Simulation summary

crystal  symmetry  system  functional  remark  result
gaseous BO2⁺  -  triplet, cation of: boron dioxide  B2GP-PLYP-D3(BJ)//ωB97X-D3(BJ)  the singlet is spin-contaminated, so the true gap is probably about twice this  singlet energy relative to the triplet (without ZPE) 0.16 eV
amorphous SiO2 film surface with an areal OH density of 4.1/nm²  -  reaction BuPO3H2 → O2P(OH)Bu* + H* (by O-H scission, opening one of the surface's Si-O bonds; BuPO3H2 = butylphosphonic acid), 1.45 nm² surface unit cell  r²SCAN+rVV10  this method missed its lab check on barriers; an unconfirmed saddle; one patch of a glass that a learned potential made; the slab has a lower form  activation energy from the adsorbed state 0.46 eV; transition-state energy relative to the separated reactants -1.16 eV
gaseous ZrF(NMe2)2⁻  -  singlet, anion of: bis(dimethylamido)fluorozirconium  ωB97X-D3(BJ)  -  distance between Zr and F 1.962 Å; Zr–N distance (center to ligand) 2.063 Å; θ_F-Zr-N 118 degrees; N-Zr-N bond angle 124 degrees
amorphous InGaZnO4  -  O atom (of a hydroxyl; neighbours Zn at 2.04 Å (which has 3 O), Ga at 2.06 Å (5 O), Ga at 2.20 Å (5 O); H at 0.977 Å; 0.98 Å from the defect) at interstitial H (charge -1; as a hydroxyl; nearest metals Ga at 2.2 Å, Zn at 2.4 Å, Ga at 2.4 Å, In at 2.9 Å and Ga at 3.0 Å)  LAK on r²SCAN geometries  such values missed their lab check; a learned potential made the glass; metals trap two of the electrons, and in HSE06 such forms are almost never as stable as charge +1; includes a lasting rearrangement of the glass  C_Q(¹⁷O) -5.12 MHz; EFG asymmetry parameter η 0.47
adlayer of cymene on Ru(10-15)  -  1.69 nm² cell, cymene: p-cymene  rev-vdW-DF2  not checked against measurements  mean energy of adsorption per adsorbed species at 0.6 nm⁻² (more negative = stronger binding, zero = unbound) -2.88 eV; mean energy of adsorption per adsorbed species at 1.2 nm⁻² (more negative = stronger binding, zero = unbound) -2.65 eV; mean energy of adsorption per adsorbed species at 1.8 nm⁻² (more negative = stronger binding, zero = unbound) -2.50 eV; mean energy of adsorption per adsorbed species at 2.4 nm⁻² (more negative = stronger binding, zero = unbound) -1.95 eV
Cu3Al  Pmmn  with the a axis shorter than b  LAK  not checked against measurements  ρ₀λ product along a (constant mean free path approximation) 6.75 ×10⁻¹⁶ Ω m²; (ρ₀λ)_b, constant mean free path 8.82 ×10⁻¹⁶ Ω m²; ρλ along the c axis at constant λ 8.16 ×10⁻¹⁶ Ω m²; (ρ₀λ)_avg, average over transport directions, constant mean free path 7.81 ×10⁻¹⁶ Ω m²
hybrid organosilica glass (SiCOH) with CH2 substituted for one in four bridging oxygens (simulation cell Si32C16O48H32)  -  reaction Si-O + HBr → Si-Br + H-O of one molecule with one Si-O bond, at a typical Si–O–Si linkage of 136°, breaking bond 1.62 Å, target Si bonded to 4 O, leaving O to 2 Si  r²SCAN+rVV10  the glass is a bond-switching model  ΔZPE of the pre-reaction complex (vs. free molecule + bare glass) 0.07 eV
Ga2O3 in the amorphous state  -  O atom (of a hydroxyl; neighbours Ga at 1.92 Å (which has 4 O), Ga at 1.93 Å (5 O); H at 0.968 Å; 0.97 Å from the defect) at interstitial H (charge +1; as a hydroxyl; nearest metals Ga at 2.5 Å, Ga at 2.6 Å, Ga at 2.9 Å, Ga at 3.0 Å and Ga at 3.3 Å), broadened by 1 eV, energy scale aligned to the experimental peak of ZnO  LAK with a full core hole on r²SCAN geometries  not checked against measurements; a learned potential made the glass  O K-edge absorption cross section at the 1st of 2 peaks 1.94 Mb; X-ray absorption cross-section σ at the 2nd of 2 O K-edge peaks 0.65 Mb
O vacancy close to the interface of polar 4H-SiC surfaces with nitrided SiO2  -  d = 5.4 Å into a-SiO2 from interface #2, 4H-SiC(000-1) (C face)/SiO2 (nitrided), site CN = 2 (to Si)  HISS  one site in one model; a metastable level in HSE06; a lower state of another sort isn't counted; not converged with the cell's size; the same calculation in HSE06 missed its lab check  +2/+1 trap level above the valence band edge of 4H-SiC 1.27 eV
Heusler AlScCu2  -  J ⟂ [110] within the (001) surface plane, single crystal, Fuchs-Sondheimer-type diffuse surfaces with p = 0  r²SCAN + a Boltzmann size-effect model  not checked against measurements; its bulk resistivity comes from a calculation that missed its lab check  thin-film resistivity at 295 K and 5 nm thickness 20.9 μΩ-cm; thin-film resistivity at 295 K and 10 nm thickness 17.2 μΩ-cm; thin-film resistivity at 295 K and 20 nm thickness 15.2 μΩ-cm
α-Al2O3  R-3c  Fe on Al's site, charge -1, spin 2, about C1 symmetry, nucleus: O with 3 Al at 1.80 to 1.91 Å and 1 Fe at 2.01 Å, 2.01 Å from the atom with the most spin  r²SCAN on HSE06 geometries  in a test radical the isotropic part was over 25% off the all-electron value  isotropic hyperfine parameter a for ¹⁷O -10.7 MHz; ¹⁷O dipolar hyperfine coupling T (A∥ = a_iso + 2T) -2.19 MHz
indium zinc oxide (amorphous, 1 In per 2 Zn)  -  O atom (neighbours Zn at 1.91 Å (which has 4 O), Zn at 1.95 Å (3 O), Zn at 1.97 Å (4 O), Zn at 2.11 Å (4 O); 2.5 Å from the defect) at an O vacancy holding two H (charge +1; as two H on metals; the missing O was bonded to 1 In and 3 Zn; nearest metals Zn at 1.7 Å, In at 1.9 Å, Zn at 2.2 Å, Zn at 2.7 Å and In at 3.2 Å)  DFT-r2SCAN  a learned potential made the glass; this form is never the stable one in HSE06  isotropic ¹⁷O hyperfine constant a_iso -23.1 MHz; principal value of A(¹⁷O) with the smallest magnitude -8.4 MHz; ¹⁷O hyperfine principal value (intermediate in magnitude) -8.7 MHz; largest-magnitude principal value of the ¹⁷O hyperfine tensor -52.3 MHz
the reaction HCHO* → HCO* + H* on Ir(111) precovered with 13.6 F per nm²  -  1.03 nm² cell  rev-vdW-DF2  this method missed its lab check on clean surfaces' barriers; the clean surface's value is doubtful  change in apparent activation energy relative to the clean surface, both measured from the gas phase -0.23 eV
CH3N(CH2)CH3 on Rh(111)  -  -  r²SCAN+rVV10//rev-vdW-DF2  the same calculation in rev-vdW-DF2 missed its lab check; the slab's lower magnetic state isn't used  formation energy E_f with respect to gaseous CH4, NH3 and H2 1.77 eV
aqueous half-reaction [V(H2O)6]³⁺ + e⁻ ⇌ [V(H2O)6]²⁺  -  -  PBE0-D3(BJ)/SMD//B3LYP-D4 with no outer waters and a literature proton hydration energy  the same calculation in ωB97M-V/SMD missed its lab check; the method's mean absolute error on like measurements is 0.38 V  standard reduction potential vs. SHE 0.57 V
dissociation of In(NH3)⁺ into In and NH3⁺ in the gas phase  -  -  ωB97M-V//ωB97X-D3(BJ)  not checked against measurements  energy of dissociation at 0 K 5.44 eV
gas-phase dissociative ionization e⁻ + VO(OMe)3 → VO(OMe)2⁺ + OCH3 + 2 e⁻  -  -  PBE0-D3(BJ)//ωB97X-D3(BJ)  not checked against measurements  thermochemical threshold Eth(0 K) 11.57 eV
the aqueous cleavage of the Si-C bond of SiF3-CH(SiH3)2 (a cluster model of SiC or SiCO) by F⁻  -  3 further explicit waters, etchant at 1 mol/L, associative path  ωB97M-V/SMD//B3LYP-D4  this method missed its lab check  Gibbs energy of activation at 25 °C taken as the largest increase from the reactants or any preceding minimum on or off the reaction path 117.6 kJ/mol; log10 of the Eyring rate constant per bond (s⁻¹) at 25 °C and 1 M etchant -7.8; log10 of the dilute-limit bimolecular TST rate constant per bond in M⁻¹ s⁻¹ at 25 °C -4.7
Pd adatom on Pd(1 ML)/W(110), pseudomorphic  -  -  transition-state theory on RPBE with r²SCAN+rVV10's prefactor  not checked against measurements; the added element's arrangement is assumed  site-to-site jump frequency per path along the easiest direction at 25 °C 9.2e+07 s⁻¹; site-to-site jump frequency per path along the easiest direction at 100 °C 6.5e+08 s⁻¹; site-to-site jump frequency per path along the easiest direction at 250 °C 6.1e+09 s⁻¹; site-to-site jump frequency per path along the easiest direction at 400 °C 2.1e+10 s⁻¹
gaseous SeH(SMe)  -  name: hydrido(methanethiolato)selenium  r²SCAN-D4//ωB97X-D3(BJ)  not checked against measurements  VIE 8.94 eV; AIE 8.12 eV; adiabatic electron affinity (AEA) 0.80 eV; vertical detachment energy of the anion 1.98 eV
interstitial O in amorphous In-Ga-O with an In/Ga atomic ratio of 2/1  -  peroxide when q = 0, with d(O–In) = 2.15, 2.15 Å for one O, d(O–Ga) = 1.93 Å and d(O–In) = 2.30 Å for the other, εF at the CBM, O-rich limit (½O2 reference)  DD-PBE0  a learned potential made the glass; not checked against measurements, and a related check on crystals missed; one site in one model  defect formation energy E^f[X^q] for q = 0 1.17 eV; defect formation energy E^f[X^q] for q = -2 -0.53 eV
Ge(100) (2×1) dimer surface, one OH and one H per dimer, OH on the same-side atom of successive dimers  -  reaction O-H* + MoO2Cl2 → O-MoO2Cl* + HCl (first ligand exchange), surface cell area 1.28 nm²  transition-state theory on rev-vdW-DF2//r²SCAN+rVV10  r2SCAN+rVV10 missed its lab check on barriers  lg(k/s⁻¹), adsorbed state → TS, at 400 °C 8.7
an adlayer of Cp on Si-terminated C54-TiSi2(111)  -  1.82 nm² cell  optB88-vdW//rev-vdW-DF2  not checked against measurements; a forced packing, past saturation  mean formation energy per adsorbate at 6.6 per nm², against CH4(g) and H2(g) 6.84 eV
isolated neutral Xe–Ta diatomic system  -  energetically most favorable electronic state identified  scalar-relativistic r²SCAN  -  splitting between the two lowest-energy electron configurations found (R = 3.25 Å) 0.11 eV; splitting between the two lowest-energy electron configurations found (R = 3.5 Å) 0.10 eV
(0001)-oriented β-Si3N4 with 6.0 NH2 and 6.0 NH surface species per nm²  -  band of the rock of CH3 bonded to O (2 modes per cell) at the reacting site after the step N-H* + Hf(MeCp)2Me(OMe) → N-Hf(MeCp)2(OMe)* + CH4, 1.5 nm² supercell  DFT-PBEsol  not checked against measurements; the product may have lower forms  out-of-plane IR intensity per cell 0.3 km/mol
HfSi  Pnma  0.2 at.% excess Hf  r²SCAN + transition-state theory with r²SCAN vibrations  this method missed its lab check on diffusion in compounds; a lower path may exist  diffusion activation energy Q in the c direction at 300 °C for net transport of entire formula units (not tracer diffusion) 3.78 eV; log10[Df.u. (cm² s⁻¹)] for net mass transport, not tracer diffusion, at 100 °C, ∥ c -53.8; log10[Df.u. (cm² s⁻¹)] for net mass transport, not tracer diffusion, at 300 °C, ∥ c -35.9; log10[Df.u. (cm² s⁻¹)] for net mass transport, not tracer diffusion, at 400 °C, ∥ c -31.0; frequency factor D0 for net mass transport of complete formula units along [001], not tracer diffusion 0.002 cm²/s; pressure-derived activation volume Va of the formula-unit mass-transport diffusivity (non-tracer), along [001] 0.98 atomic volumes
BuPO3H2 adsorbed on Mo(110), with half a layer of O in threefold hollows (2×1)  -  coverage 0.55 × 10¹⁴ cm⁻², molecular state  rev-vdW-DF2  not checked against measurements; at best metastable, as a reacted form is lower in r2SCAN+rVV10  ΔE_ads (negative means binding) -2.17 eV
hydrolytic Si–Cl scission in Si(OH)3-Cl by H3O⁺ under acidic aqueous conditions  -  1 M etchant, 3 more waters treated explicitly, associative channel  ωB97M-V/C-PCM//B3LYP-D4  this method missed its lab check; the change with temperature is unreliable; probably too high, as the hydronium must stay beside the bond  log10 of the Eyring rate constant per bond (s⁻¹) at 80 °C and 1 M etchant 0.7; log10 of the Eyring rate constant per bond (s⁻¹) at 160 °C and 1 M etchant 1.0
In2O3(111) (bixbyite, Ia-3, fluorinated surface, 3.4 F/nm²)  -  reaction In* + F* + Sn(acac)2(g) → In(acac)* + SnF(acac)(g) at a top In atom (originally bonded to 3 O and 3 F), surface unit cell of 1.78 nm²  RPBE//r²SCAN+rVV10  not checked against measurements; a state may be metastable  reaction energy ΔE for taking up the ligand 0.17 eV
the Wulff shape of tetragonal (P42/nmc) HfO2  -  indexed on the primitive cell, with water at a chemical potential of -1.0 eV from a free molecule's energy at 0 K, built from the faces (001), (100), (101), (110), (112)  r²SCAN+rVV10  not checked against measurements  area share of the (101) faces 38 %; area share of the (001) faces 3 %; area share of the (110) faces 31 %; area share of the (100) faces 7 %; area share of the (112) faces 22 %
the gas-phase reaction Cu(hfac)(CNMe) → Cu(hfac) + CNMe  -  CNMe: methyl isocyanide, hfac: hexafluoroacetylacetonato  CCSD(T)//PBE0-D3(BJ)  -  bond dissociation enthalpy at 298 K 192.0 kJ/mol
the gas-phase dissociative electron attachment e⁻ + Nb(NtBu)(OH)2 → Nb(OH)2⁻ + NtBu  -  -  r²SCAN-D4//ωB97X-D3(BJ)  not checked against measurements  thermochemical threshold Eth(0 K) 4.87 eV